Relaxed structures from a DFT study of O on Sb's site in Al2SbAs (P-4m2)

They can include metastable forms and reference structures, such as a clean host or a free molecule. Learned potentials proposed many of the starting structures, and made any amorphous part.

A periodic cell (Al24As12OSb11, charge +1), relaxed in r2SCAN+rVV10 with forces of up to 0.10 eV/Å left:
48
Lattice="-4.1789 -8.3578 -5.9181 4.1789 -8.3578 5.9181 -8.3578 4.1789 5.9181" pbc="T T T"
Al -4.022 -6.716 -4.562
As -6.149 -6.375 -3.08
Al -6.248 -4.255 -1.692
Al -2.132 -4.203 -1.652
Al -2.12 -12.502 -1.607
Al -6.263 -8.363 -1.591
Al -2.098 -8.381 -1.562
Sb -4.183 -12.512 0.036
Sb -8.344 -8.358 0.032
Sb -8.334 -4.214 0.001
Sb -4.205 -4.195 -0.013
Sb -4.203 -8.411 0.068
O -12.044 -4.185 0.414
Al 0.159 -1.651 1.352
Al -0.056 -10.538 1.54
Al -0.045 -6.166 1.531
Al -8.298 -6.271 1.637
Al -4.164 -6.28 1.6
Al -8.274 -2.128 1.618
Al -4.113 -2.115 1.607
Al -4.27 -10.493 1.72
As -1.933 -1.981 2.825
As -10.442 -6.226 2.908
As -10.436 -2.159 2.91
As -2.102 -10.465 2.965
As -6.223 -6.274 3
As -2.071 -6.247 2.958
As -6.197 -2.093 2.986
As -6.367 -10.56 3.183
Al 1.681 -8.333 4.029
Al -2.002 -4.098 4.231
Al -2.064 -8.356 4.31
Al -6.232 -4.182 4.347
Al -6.26 0.002 4.334
Al -6.247 -8.361 4.35
Al -6.578 -12.536 4.855
Sb -8.363 -8.556 5.902
Sb -8.346 -4.175 5.928
Sb -4.092 -4.145 5.877
Sb -8.383 0.203 5.875
Sb -4.137 -8.362 5.966
Sb -0.002 -8.306 6.027
Al -4.095 -6.22 7.508
Al -4.13 -2.101 7.534
Al -0.031 -6.179 7.639
As -6.275 -6.291 8.796
As -6.285 -2.026 8.813
As -2.159 -6.151 9.088

A periodic cell (Al24As12OSb11, charge -1), relaxed in r2SCAN+rVV10 with forces of up to 0.21 eV/Å left:
48
Lattice="-4.1789 -8.3578 -5.9181 4.1789 -8.3578 5.9181 -8.3578 4.1789 5.9181" pbc="T T T"
Al -4.152 -6.909 -4.214
As -2.086 -10.415 -2.861
As -6.268 -6.29 -2.907
As -2.07 -6.272 -2.866
Al -2.011 -12.559 -1.545
Al -6.343 -8.342 -1.522
Al -2.022 -8.344 -1.494
Al -6.416 -4.195 -1.549
Al -2.111 -4.153 -1.517
Sb -4.133 -12.548 0.027
Sb -4.192 -8.347 0.035
Sb -8.668 -4.18 -0.04
Sb 0.051 -12.893 0.106
Sb 0.048 -8.356 0.116
Sb -4.278 -4.165 0.052
Sb -0.04 -3.818 0.129
Al 0.037 -10.616 1.59
Al -4.163 -10.451 1.613
Al -4.2 -6.266 1.648
Al -8.42 -6.223 1.626
Al 0.027 -6.112 1.601
Al -8.405 -2.107 1.596
Al -4.178 -2.043 1.631
Al 0.01 -1.418 1.698
As -6.28 -10.45 2.923
As -2.055 -10.48 2.971
As -6.311 -6.273 2.999
As -2.061 -6.252 2.977
As -6.309 -2.062 2.976
As -2.095 -2.039 3.004
Al -6.69 -12.549 4.221
Al 2.519 -8.383 4.229
Al -6.272 -8.407 4.339
Al -1.897 -8.371 4.322
Al -6.278 -4.164 4.341
Al -2.045 -4.152 4.335
Al -6.377 0.049 4.344
Sb -4.08 -8.405 5.851
Sb 0.311 -8.368 5.87
Sb -4.159 -4.177 5.913
Sb -4.267 0.043 5.941
Al -4.162 -6.33 7.45
Al 0.044 -6.307 7.516
Al -4.19 -2.055 7.486
As -6.23 -6.323 8.849
As -2.092 -6.288 8.823
As -6.244 -2.069 8.879
O -4.172 -4.207 10.639

A periodic cell (Al24As12OSb11, atomic moments summing to 0.3 μB), relaxed in r2SCAN+rVV10 with forces of up to 0.19 eV/Å left:
48
Lattice="-4.1789 -8.3578 -5.9181 4.1789 -8.3578 5.9181 -8.3578 4.1789 5.9181" pbc="T T T"
Al -4.042 -6.697 -4.465
As -6.176 -6.348 -3.045
Al -2.075 -12.531 -1.592
Al -6.275 -8.353 -1.586
Al -6.334 -4.238 -1.649
Al -2.136 -4.175 -1.625
Al -2.075 -8.371 -1.547
Sb -8.537 -4.208 -0.077
Sb -4.158 -12.527 0.045
Sb -4.243 -4.179 -0.004
Sb -0.029 -3.959 -0.007
Sb -4.199 -8.403 0.066
O -12.097 -4.177 0.584
Al 0.138 -1.659 1.448
Al -0.025 -10.545 1.563
Al -4.167 -6.27 1.607
Al -8.332 -6.239 1.593
Al -0.017 -6.165 1.557
Al -8.31 -2.143 1.569
Al -4.116 -2.06 1.576
Al -4.263 -10.49 1.719
As -10.423 -2.132 2.948
As -6.224 -2.087 2.945
As -1.963 -2 2.863
As -2.089 -10.467 2.966
As -6.251 -6.264 2.975
As -10.428 -6.238 2.952
As -2.062 -6.247 2.962
As -6.375 -10.558 3.148
Al 2.294 -8.343 4.188
Al -6.227 -8.369 4.32
Al -1.956 -8.36 4.311
Al -6.226 -4.168 4.327
Al -2.006 -4.114 4.267
Al -6.301 0.01 4.3
Al -6.891 -12.544 4.801
Sb -8.317 -8.571 5.924
Sb -4.079 -8.377 5.903
Sb 0.198 -8.313 5.908
Sb -8.323 -4.176 5.945
Sb -4.107 -4.153 5.896
Sb -4.197 0.012 5.918
Al -4.117 -6.274 7.492
Al -4.146 -2.068 7.521
Al -0.026 -6.251 7.592
As -6.258 -6.288 8.811
As -6.268 -2.041 8.826
As -2.164 -6.169 9.032

A periodic cell (Al24As12OSb11, charge +1), relaxed in r2SCAN+rVV10:
48
Lattice="-4.1789 -8.3578 -5.9181 4.1789 -8.3578 5.9181 -8.3578 4.1789 5.9181" pbc="T T T"
As -2.215 -10.391 -3.128
As -2.139 -6.307 -2.915
As -6.37 -6.243 -2.883
Al -2.158 -12.508 -1.678
Al -6.287 -8.389 -1.596
Al -2.166 -8.438 -1.564
Al -2.143 -4.201 -1.55
Al -6.443 -4.13 -1.517
Sb -0.018 -8.364 0.001
Sb -8.636 -4.208 0.024
Sb -4.283 -4.188 0.023
Sb -0.015 -4.202 0.02
Sb -4.244 -8.422 0.069
Al -0.021 -1.786 1.085
Al -8.383 -6.301 1.588
Al -4.187 -6.294 1.606
Al -8.407 -2.108 1.588
Al -4.202 -2.08 1.599
Al -4.271 -10.516 1.703
Al 0.005 -10.423 1.662
Al 0.058 -6.313 1.683
Al -0.082 -14.251 1.873
As -1.992 -1.984 2.771
As -6.308 -2.161 2.937
As -2.113 -10.445 2.995
As -6.292 -6.332 2.958
As -2.071 -6.26 2.963
As -6.411 -10.611 3.095
As 2.183 -6.385 3.096
Al -2.033 -4.102 4.217
Al -6.24 -8.436 4.311
Al -1.974 -8.344 4.334
Al -6.28 -4.24 4.317
Al -6.327 -0.082 4.285
Al -6.75 -12.735 4.544
Al 2.518 -8.523 4.568
O -8.379 3.657 5.503
Sb -4.145 -4.167 5.847
Sb -4.122 -8.391 5.896
Sb 0.189 -8.352 5.934
Sb -8.379 -8.323 5.867
Sb -0.014 -4.164 5.917
Sb -4.227 -0.034 5.89
Al -4.183 -6.284 7.448
Al -0.065 -6.247 7.522
Al -4.204 -2.113 7.501
As -6.212 -6.284 8.925
As -2.178 -6.313 8.912

A periodic cell (Al24As12OSb11, charge +1), relaxed in r2SCAN+rVV10 with forces of up to 0.16 eV/Å left:
48
Lattice="-4.1789 -8.3578 -5.9181 4.1789 -8.3578 5.9181 -8.3578 4.1789 5.9181" pbc="T T T"
As -2.059 -10.415 -2.91
As -2.078 -6.257 -2.896
As -6.344 -6.247 -2.888
Al -2.095 -12.556 -1.58
Al -2.19 -4.118 -1.564
Al -6.273 -8.333 -1.531
Al -2.124 -8.344 -1.51
Al -6.452 -4.125 -1.522
Sb -4.162 -12.507 0.036
Sb 0.017 -8.351 0.026
Sb -8.682 -4.16 -0.028
Sb -4.297 -4.164 0.035
Sb -0.03 -4.164 -0.032
Sb -4.205 -8.346 0.082
Al 0.02 -10.449 1.645
Al 0.027 -6.258 1.646
Al -8.368 -6.235 1.558
Al -4.177 -6.24 1.649
Al -8.392 -2.079 1.558
Al -4.21 -2.037 1.574
Al -4.196 -10.447 1.665
Al -0.012 -2.362 1.843
Al -0.031 -14.279 1.884
As -6.306 -2.075 2.935
As -6.313 -10.463 2.971
As -2.08 -10.437 2.991
As -2.064 -6.251 2.99
As -6.297 -6.247 2.959
As -2.136 -2.05 3.002
Al -6.74 -12.531 4.337
Al -6.187 -8.359 4.281
Al -1.911 -8.347 4.344
Al -6.266 -4.157 4.31
Al -6.3 0.034 4.255
Al 2.536 -8.349 4.364
Al -2.08 -4.178 4.362
Sb -8.302 -8.355 5.878
Sb -4.077 -8.36 5.872
Sb 0.282 -8.326 5.894
Sb -4.191 -4.161 5.932
Sb -4.239 0.027 5.891
Al -4.188 -6.298 7.481
Al -0.038 -6.265 7.505
Al -4.185 -2.04 7.494
As -6.239 -6.245 8.898
As -2.132 -6.231 8.865
As -6.228 -2.091 8.905
O -4.189 -4.197 10.876

A periodic cell (Al24As12OSb11, charge -1), relaxed in r2SCAN+rVV10 with forces of up to 0.15 eV/Å left:
48
Lattice="-4.1789 -8.3578 -5.9181 4.1789 -8.3578 5.9181 -8.3578 4.1789 5.9181" pbc="T T T"
O -4.568 -8.343 -5.105
Al -4.311 -6.678 -4.377
As -2.184 -10.359 -3
As -6.32 -6.286 -2.95
As -2.184 -6.314 -3.012
Al -2.055 -12.502 -1.645
Al -6.359 -8.349 -1.563
Al -2.078 -8.333 -1.561
Al -6.442 -4.179 -1.598
Al -2.169 -4.196 -1.617
Sb -8.719 -4.181 -0.146
Sb -4.143 -12.536 -0.022
Sb -4.214 -8.344 -0.004
Sb -4.308 -4.166 0.001
Sb -0.07 -3.968 0.045
Sb 0.018 -8.345 0.058
Al -8.462 -6.205 1.532
Al -8.459 -2.122 1.501
Al -0.143 -1.645 1.548
Al 0.102 -10.526 1.648
Al -4.159 -10.448 1.573
Al -4.208 -6.258 1.604
Al -4.225 -2.022 1.565
Al 0.093 -6.181 1.661
As -6.283 -10.452 2.875
As -2.056 -10.46 2.942
As -6.347 -6.261 2.924
As -2.064 -6.252 2.95
As -6.364 -2.078 2.903
As -2.147 -2.056 2.971
Al -6.814 -12.559 4.141
Al -6.267 -8.394 4.263
Al -1.882 -8.361 4.305
Al -6.301 -4.164 4.29
Al -2.078 -4.164 4.319
Al -6.391 0.035 4.262
Al 3.043 -8.374 4.746
Sb -4.095 -8.386 5.805
Sb 0.363 -8.368 5.812
Sb -8.324 -8.548 5.944
Sb -4.199 -4.176 5.888
Sb -4.302 0.029 5.888
Al -4.218 -6.333 7.441
Al 0.006 -6.324 7.444
Al -4.218 -2.052 7.476
As -2.115 -6.299 8.757
As -6.166 -6.235 8.987
As -6.168 -2.13 8.999

A periodic cell (Al24As12OSb11, atomic moments summing to 0.3 μB), relaxed in r2SCAN+rVV10 with forces of up to 0.20 eV/Å left:
48
Lattice="-4.1789 -8.3578 -5.9181 4.1789 -8.3578 5.9181 -8.3578 4.1789 5.9181" pbc="T T T"
Al -4.19 -6.461 -4.201
As -2.078 -10.408 -2.888
As -6.308 -6.262 -2.898
As -2.08 -6.256 -2.885
Al -2.059 -12.548 -1.561
Al -6.316 -8.332 -1.527
Al -2.079 -8.335 -1.51
Al -6.431 -4.152 -1.537
Al -2.16 -4.129 -1.543
Sb -4.152 -12.521 0.041
Sb -8.673 -4.164 -0.036
Sb -4.289 -4.155 0.05
Sb -4.204 -8.339 0.057
Sb 0.024 -8.338 0.079
Sb -0.046 -3.976 0.064
Al 0.019 -10.515 1.627
Al -4.187 -10.439 1.646
Al -8.397 -6.217 1.598
Al 0.019 -6.172 1.633
Al -8.396 -2.089 1.579
Al -4.198 -2.034 1.615
Al -4.193 -6.247 1.652
Al -0.008 -1.831 1.702
As -6.304 -10.452 2.96
As -2.075 -10.448 2.987
As -6.308 -6.252 2.982
As -2.07 -6.245 2.989
As -6.312 -2.062 2.961
As -2.118 -2.039 3.007
Al -6.723 -12.531 4.301
Al -6.243 -8.374 4.312
Al -1.91 -8.352 4.338
Al 2.518 -8.358 4.318
Al -6.28 -4.153 4.33
Al -6.352 0.047 4.304
Al -2.066 -4.162 4.353
Sb -4.087 -8.376 5.864
Sb 0.288 -8.344 5.893
Sb -4.182 -4.16 5.929
Sb -4.262 0.045 5.922
Sb -8.312 -8.521 5.969
Al -4.183 -6.307 7.473
Al -0.005 -6.281 7.523
Al -4.195 -2.039 7.501
As -6.243 -6.269 8.882
As -2.122 -6.249 8.855
As -6.245 -2.077 8.904
O -4.187 -4.189 10.797

A periodic cell (Al48As24OSb23, charge +1), relaxed in r2SCAN+rVV10:
96
Lattice="0 8.3578 11.8363 8.3578 -12.5367 0 8.3578 12.5367 0" pbc="T T T"
Al 4.177 -2.059 1.543
Al 12.531 -2.059 1.544
Al 4.174 2.066 1.542
Al 12.53 2.068 1.543
Al 8.353 -6.29 1.587
Al 8.353 -2.082 1.567
Al 8.35 2.095 1.575
Al 4.175 6.274 1.585
Al 8.354 6.304 1.589
Al 12.533 6.276 1.583
Al 8.352 -10.193 1.826
Al 8.355 10.198 1.813
As 6.262 -6.267 2.944
As 10.442 -6.269 2.944
As 6.254 -2.074 2.922
As 10.452 -2.074 2.921
As 6.247 2.097 2.93
As 10.454 2.095 2.926
As 6.265 6.282 2.947
As 10.444 6.281 2.947
As 2.117 2.057 2.986
As 14.587 2.054 2.986
As 6.236 10.47 2.981
As 10.472 10.471 2.983
Al 6.271 -4.162 4.296
Al 10.436 -4.163 4.295
Al 6.258 0.01 4.29
Al 10.447 0.01 4.29
Al 2.092 4.202 4.331
Al 6.259 4.185 4.31
Al 10.441 4.183 4.308
Al 14.614 4.201 4.328
Al 6.266 8.338 4.348
Al 10.443 8.337 4.347
Al 2.077 -0.008 4.396
Al 14.625 -0.011 4.396
Sb 8.355 -4.163 5.895
Sb 4.202 -0.014 5.932
Sb 8.353 0.028 5.865
Sb 12.502 -0.013 5.935
Sb 4.178 4.192 5.922
Sb 8.351 4.19 5.908
Sb 12.527 4.198 5.918
Sb 16.71 4.165 5.891
Sb 4.157 8.369 5.905
Sb 8.355 8.361 5.934
Sb 12.55 8.369 5.907
Sb 8.351 12.52 5.976
Al 8.352 -6.282 7.471
Al 8.355 -2.045 7.467
Al 4.177 2.094 7.506
Al 8.352 2.093 7.49
Al 12.525 2.098 7.506
Al 4.147 6.292 7.524
Al 8.351 6.273 7.53
Al 12.557 6.295 7.527
Al 4.146 10.428 7.54
Al 12.565 10.43 7.541
Al 8.352 14.641 7.523
Al 8.355 10.421 7.566
As 6.313 -2.112 8.881
As 10.397 -2.113 8.881
As 6.269 2.091 8.866
As 10.433 2.089 8.867
As 2.044 6.304 8.872
As 6.243 6.277 8.881
As 10.458 6.279 8.881
As 14.66 6.304 8.875
As 6.241 10.441 8.898
As 10.468 10.44 8.898
As 6.258 14.635 8.872
As 10.445 14.636 8.873
Al 6.242 -0.014 10.201
Al 10.463 -0.016 10.202
Al 2.109 4.21 10.198
Al 6.258 4.179 10.229
Al 10.445 4.179 10.228
Al 14.591 4.208 10.198
Al 6.259 12.545 10.238
Al 10.45 12.545 10.236
Al 1.622 8.36 10.268
Al 6.155 8.355 10.269
Al 10.553 8.356 10.27
Al 15.083 8.363 10.27
O 8.352 -4.187 10.886
Sb 8.351 -0.049 11.786
Sb 4.17 4.183 11.824
Sb 8.352 4.161 11.82
Sb 12.533 4.182 11.826
Sb 3.913 8.36 11.767
Sb 8.355 8.365 11.799
Sb 12.795 8.362 11.772
Sb 4.168 12.542 11.829
Sb 12.54 12.544 11.828
Sb 8.355 12.566 11.825
Sb 8.351 16.771 11.775

A periodic cell (Al48As24OSb23, charge -1), relaxed in r2SCAN+rVV10:
96
Lattice="0 8.3578 11.8363 8.3578 -12.5367 0 8.3578 12.5367 0" pbc="T T T"
Sb 8.354 -4.286 0.034
Sb 8.362 4.302 0.018
Sb 8.36 -8.763 0.109
Sb 8.361 8.77 0.098
Al 8.363 -6.483 1.562
Al 8.356 -2.117 1.579
Al 12.576 -2.05 1.583
Al 4.133 -2.048 1.583
Al 12.578 2.049 1.565
Al 4.137 2.051 1.569
Al 8.359 2.13 1.562
Al 4.183 6.273 1.582
Al 12.537 6.273 1.581
Al 8.358 6.491 1.556
Al 8.357 11.139 1.647
Al 8.359 -11.137 1.653
As 6.273 -6.301 2.938
As 10.448 -6.299 2.942
As 6.25 -2.07 2.928
As 10.46 -2.069 2.928
As 6.254 2.088 2.914
As 10.462 2.089 2.915
As 6.277 6.302 2.943
As 10.439 6.301 2.939
As 2.088 2.033 2.97
As 14.628 2.034 2.964
As 6.277 10.501 2.973
As 10.433 10.497 2.974
Al 6.268 -4.182 4.28
Al 10.447 -4.18 4.284
Al 6.255 0.016 4.306
Al 10.454 0.017 4.308
Al 2.095 4.137 4.297
Al 14.621 4.137 4.293
Al 6.271 4.186 4.29
Al 10.444 4.188 4.29
Al 6.284 8.395 4.303
Al 10.434 8.391 4.304
Al 2.141 -0.002 4.388
Al 14.575 0.001 4.387
Sb 8.357 -4.174 5.881
Sb 8.354 0.037 5.88
Sb 4.189 4.165 5.909
Sb 8.358 4.192 5.906
Sb 12.529 4.169 5.906
Sb 4.184 8.363 5.89
Sb 8.359 8.36 5.924
Sb 12.536 8.366 5.89
Sb 8.358 12.527 5.947
Sb 8.357 16.683 5.877
Sb 4.216 0.013 5.981
Sb 12.5 0.013 5.978
Al 8.357 -6.3 7.453
Al 8.361 -2.056 7.459
Al 8.357 2.103 7.517
Al 4.178 6.272 7.494
Al 8.36 6.278 7.528
Al 12.54 6.274 7.493
Al 4.161 10.43 7.526
Al 8.359 10.435 7.544
Al 12.562 10.43 7.53
Al 8.353 14.629 7.53
Al 4.195 2.108 7.566
Al 12.519 2.11 7.563
As 10.421 -2.093 8.85
As 2.076 6.27 8.824
As 14.64 6.267 8.828
As 6.302 -2.094 8.853
As 6.296 2.069 8.924
As 10.419 2.069 8.923
As 6.257 6.266 8.888
As 10.461 6.264 8.89
As 6.253 10.448 8.899
As 10.465 10.449 8.897
As 6.273 14.659 8.915
As 10.435 14.659 8.911
Al 1.662 8.349 10.146
Al 15.057 8.346 10.149
Al 6.332 -0.054 10.276
Al 10.388 -0.055 10.275
Al 2.031 4.242 10.263
Al 6.269 4.173 10.264
Al 10.441 4.171 10.264
Al 14.683 4.24 10.269
Al 6.157 8.355 10.268
Al 10.561 8.356 10.266
Al 6.265 12.552 10.257
Al 10.454 12.553 10.253
O 8.36 -4.202 10.636
Sb 4.156 4.197 11.833
Sb 12.556 4.195 11.831
Sb 12.812 8.349 11.754
Sb 3.906 8.353 11.755
Sb 8.361 8.355 11.807
Sb 4.161 12.53 11.833
Sb 12.559 12.53 11.832

A periodic cell (Al48As24OSb23, atomic moments summing to 0.3 μB), relaxed in r2SCAN+rVV10:
96
Lattice="0 8.3578 11.8363 8.3578 -12.5367 0 8.3578 12.5367 0" pbc="T T T"
Sb 8.359 -8.593 0.029
Sb 8.356 -4.244 0.003
Sb 8.358 8.596 0.022
Al 4.16 2.056 1.549
Al 12.55 2.055 1.549
Al 8.36 -6.391 1.568
Al 4.158 -2.053 1.559
Al 8.356 -2.101 1.568
Al 12.552 -2.056 1.559
Al 8.357 2.118 1.563
Al 4.18 6.273 1.575
Al 12.534 6.274 1.575
Al 8.355 6.401 1.572
Al 8.356 -10.718 1.683
Al 8.355 10.724 1.673
As 6.269 -6.284 2.932
As 10.447 -6.284 2.936
As 6.254 -2.073 2.92
As 10.457 -2.073 2.921
As 6.253 2.09 2.916
As 10.458 2.091 2.919
As 6.269 6.289 2.942
As 10.442 6.291 2.939
As 2.112 2.039 2.976
As 14.599 2.04 2.973
As 6.249 10.493 2.978
As 10.46 10.487 2.977
Al 6.269 -4.173 4.283
Al 10.441 -4.173 4.285
Al 6.257 0.012 4.295
Al 10.451 0.012 4.296
Al 2.092 4.168 4.303
Al 6.268 4.183 4.295
Al 10.443 4.186 4.296
Al 14.622 4.169 4.301
Al 6.279 8.368 4.313
Al 10.433 8.365 4.316
Al 2.117 -0.007 4.389
Al 14.597 -0.003 4.39
Sb 8.357 -8.384 5.878
Sb 8.355 -4.169 5.883
Sb 8.354 0.031 5.87
Sb 4.185 4.174 5.907
Sb 8.355 4.194 5.905
Sb 12.531 4.179 5.904
Sb 4.173 8.366 5.888
Sb 8.356 8.361 5.922
Sb 12.54 8.368 5.891
Sb 4.213 0.003 5.957
Sb 12.5 0 5.955
Sb 8.359 12.521 5.952
Al 8.356 -6.291 7.453
Al 8.359 -2.053 7.458
Al 4.188 2.102 7.536
Al 8.355 2.099 7.499
Al 12.524 2.104 7.532
Al 4.16 6.28 7.5
Al 8.357 6.277 7.524
Al 12.554 6.283 7.5
Al 4.151 10.427 7.527
Al 8.356 10.429 7.547
Al 12.566 10.429 7.53
Al 8.354 14.63 7.519
As 2.058 6.289 8.844
As 14.655 6.287 8.847
As 6.31 -2.109 8.864
As 10.407 -2.107 8.863
As 6.285 2.079 8.893
As 10.425 2.079 8.89
As 6.248 6.269 8.877
As 10.464 6.272 8.875
As 6.246 10.444 8.89
As 10.466 10.444 8.888
As 6.27 14.649 8.89
As 10.438 14.647 8.889
Al 6.289 -0.037 10.234
Al 10.426 -0.036 10.232
Al 2.07 4.225 10.226
Al 6.265 4.176 10.241
Al 10.443 4.176 10.236
Al 14.641 4.224 10.23
Al 1.642 8.354 10.211
Al 15.07 8.353 10.215
Al 6.262 12.548 10.239
Al 10.451 12.547 10.239
Al 6.16 8.354 10.259
Al 10.556 8.356 10.258
O 8.357 -4.196 10.784
Sb 4.165 4.19 11.823
Sb 12.542 4.189 11.819
Sb 3.916 8.354 11.754
Sb 8.359 8.361 11.799
Sb 12.799 8.352 11.757
Sb 4.166 12.534 11.824
Sb 12.549 12.535 11.825
Sb 8.358 12.621 11.834

A periodic cell (Al48As24OSb23, charge +1), relaxed in r2SCAN+rVV10:
96
Lattice="0 8.3578 11.8363 8.3578 -12.5367 0 8.3578 12.5367 0" pbc="T T T"
Sb 8.347 -8.398 0.007
Sb 8.347 0.02 0.005
Sb 4.166 4.19 0.02
Sb 8.344 4.229 0.019
Sb 12.522 4.192 0.018
Al 8.352 10.799 1.085
Al 8.35 -6.269 1.627
Al 4.164 -2.059 1.591
Al 8.352 -2.085 1.586
Al 12.54 -2.056 1.591
Al 4.17 2.089 1.589
Al 8.345 2.118 1.611
Al 12.517 2.092 1.587
Al 4.178 6.3 1.588
Al 8.351 6.343 1.602
Al 12.523 6.299 1.589
Al 8.341 -10.13 1.936
As 6.376 10.572 2.781
As 10.326 10.571 2.781
As 6.256 -2.072 2.946
As 10.444 -2.071 2.946
As 6.247 -6.251 2.966
As 10.449 -6.253 2.966
As 2.123 2.074 3.045
As 6.243 2.106 2.978
As 10.443 2.108 2.978
As 14.559 2.082 3.043
As 6.261 6.312 2.96
As 10.437 6.312 2.96
Al 6.322 8.46 4.23
Al 10.382 8.461 4.229
Al 6.259 -4.153 4.322
Al 10.441 -4.153 4.319
Al 6.256 0.002 4.331
Al 10.434 0.003 4.33
Al 6.253 4.216 4.338
Al 10.437 4.218 4.338
Al 14.608 -0.049 4.364
Al 2.092 4.228 4.366
Al 14.59 4.232 4.369
Al 10.439 12.482 4.369
Sb 8.35 -4.167 5.915
Sb 8.345 -0.006 5.931
Sb 8.345 4.193 5.94
Sb 16.699 4.17 5.928
Sb 4.211 8.396 5.868
Sb 8.351 8.385 5.901
Sb 12.488 8.398 5.87
Sb 4.195 -0.065 5.971
Sb 12.495 -0.058 5.968
Sb 4.174 4.208 5.968
Sb 12.51 4.207 5.972
Sb 8.343 12.513 5.953
Al 8.35 -6.269 7.494
Al 8.353 -2.094 7.531
Al 4.178 2.068 7.51
Al 8.35 2.082 7.519
Al 12.517 2.068 7.513
Al 4.164 6.338 7.533
Al 8.352 6.298 7.519
Al 12.535 6.338 7.533
Al 8.347 14.615 7.524
Al 4.099 10.381 7.602
Al 8.353 10.427 7.552
Al 12.608 10.377 7.606
As 6.264 2.055 8.892
As 10.431 2.055 8.895
As 2.032 6.291 8.909
As 6.253 6.281 8.895
As 10.443 6.281 8.899
As 14.665 6.296 8.909
As 6.236 10.435 8.905
As 10.465 10.437 8.906
As 6.247 14.605 8.871
As 10.444 14.605 8.87
As 6.375 -2.222 9.025
As 10.329 -2.221 9.023
Al 6.246 -0.048 10.25
Al 2.083 4.16 10.204
Al 6.252 4.165 10.239
Al 10.445 4.165 10.241
Al 14.613 4.162 10.203
Al 10.447 -0.049 10.251
Al 6.179 8.359 10.272
Al 10.517 8.361 10.273
Al 6.255 12.53 10.255
Al 10.435 12.531 10.255
Al 1.632 8.201 10.481
Al 15.068 8.205 10.482
O 8.351 20.428 11.43
Sb 4.159 4.204 11.828
Sb 8.348 4.162 11.832
Sb 12.537 4.207 11.828
Sb 3.97 8.363 11.826
Sb 12.726 8.366 11.823
Sb 8.347 16.781 11.79

A periodic cell (Al24As12OSb11, charge +1), relaxed in r2SCAN+rVV10 with forces of up to 0.33 eV/Å left:
48
Lattice="-4.1789 -8.3578 -5.9181 4.1789 -8.3578 5.9181 -8.3578 4.1789 5.9181" pbc="T T T"
As -2.094 -6.277 -2.948
As -6.327 -6.246 -2.921
Al -2.097 -12.537 -1.654
Al -6.255 -8.352 -1.586
Al -2.115 -8.373 -1.563
Al -6.413 -4.126 -1.556
Al -2.138 -4.149 -1.605
Sb -4.149 -12.512 -0.014
Sb -4.195 -8.381 0.042
Sb -8.629 -4.177 -0.045
Sb -4.253 -4.173 -0.012
Al -8.342 -6.254 1.535
Al -8.374 -2.093 1.536
Al -4.184 -2.057 1.545
Al 0.013 -2.095 1.484
Al 0.039 -10.422 1.618
Al -4.151 -6.262 1.59
Al 0.08 -6.285 1.635
Al -4.213 -10.478 1.651
Al -0.039 -14.293 1.814
As -6.264 -6.286 2.923
As -2.034 -6.253 2.939
As -10.455 -6.218 2.886
As -6.281 -2.108 2.9
As -2.05 -2.017 2.873
As -6.341 -10.532 3
As -2.071 -10.436 2.957
Al -6.279 -0.009 4.227
Al -6.195 -8.397 4.261
Al -1.92 -8.342 4.309
Al -6.247 -4.191 4.274
Al -2.032 -4.148 4.267
Al -6.74 -12.624 4.422
Al 2.579 -8.431 4.447
Sb -4.082 -8.376 5.85
Sb -8.316 -8.333 5.847
Sb 0.262 -8.337 5.876
Sb -8.327 -4.168 5.894
Sb -4.149 -4.157 5.852
Sb -8.35 -0.017 5.862
Sb -4.209 0.008 5.86
Al -4.16 -6.286 7.424
Al -0.027 -6.255 7.481
Al -4.169 -2.069 7.459
As -6.199 -6.251 8.871
As -2.129 -6.258 8.85
As -6.168 -2.149 8.929
O -4.165 -4.43 11.124
